Computed values

PET-MAD-S 1.6 (machine-learned potential) gives Al4 Ga1 P1 Sb4 (space group No. 44) a Voigt–Reuss–Hill shear modulus of 30.61 GPa, a Young's modulus (Voigt–Reuss–Hill average) of 77.19 GPa, a Poisson's ratio νH in the Hill approximation of 0.261, an empirical-model Hv of 4.623 GPa, a speed of sound (longitudinal, polycrystalline) of 4.739 km/s and a transverse elastic wave velocity in the polycrystal of 2.696 km/s.
PET-OMAD-S (machine-learned potential) gives Al1 Ga1 S1 Se2(010) (space group No. 9) (23.0-Å-thick slab) an E_surf of 0.36 J m-2.
DFT-LDA gives a neutral S vacancy (site 2 of 2) in S1 Sn1 Te1 (space group No. 160) (24 atoms per supercell, pure elements as reference) (remark: doubtful: it includes the strain energy of another functional's geometry) an energy of formation of 1.16 eV.
r²SCAN gives the (100) surface of Ga3Al2Sb5 (space group C2) (4.8 Å film) an E_surf of 0.90 J m-2.
HSE predicts that Ge2 Si13 Yb9 (space group No. 1) (near configuration) has a N(E) within ~0.4 eV of EF of 0.373 states/eV per atom.
HSE06+D3 predicts that a sheet of Ga2TeS (space group C2/m) (2 layers) has a computed Eg (direct) of 1.874 eV and a reciprocal of the direction-averaged inverse hole effective mass of 2.453 mₑ.
r²SCAN-L gives substitutional Li on the Ag site (site 3 of 5) in Ag5 Pd1 Sn2 (space group No. 156) (dopant: Li, 20%) a N(E) within ~0.4 eV of EF of 0.331 states/eV per atom.
PBE0 predicts that Si substituting for Al (site 1 of 2) in Al2TiO5 (space group Cmc21) (1 in 12) has a computed largest energy gap near the Fermi level of 3.742 eV, a computed HOMO-LUMO gap of 1.813 eV, a total magnetization of the cell of 1 Bohr magnetons and a maximum site-projected spin moment of 0.709 Bohr magnetons.
GGA-PBEsol predicts that a neutral Al-on-B antisite (site 2 of 2) in AlB4N5 (space group Imm2) (50-atom cell, from the pure elements) (remark: doubtful: the cell isn't fully relaxed) has an energy of formation of 1.37 eV.
HISS predicts that ordered AlP0.6As0.4(100) (space group No. 5) (8.8-Å-thick slab) has a CBM depth below vacuum of 4.56 eV.
PET-OMAD-S (machine-learned potential) predicts that a neutral Ru self-interstitial in La1 Ru3 Ta2 (space group No. 123) (24 atoms per supercell, pure elements as reference) has an energy of formation of 3.67 eV.
HSE06+D3(BJ) predicts that a free-standing 2D crystal of At2 Br1 (space group No. 5) (layer count 1) has a computed Eg (direct) of 1.888 eV and a reciprocal of the direction-averaged inverse hole effective mass of 1.262 mₑ.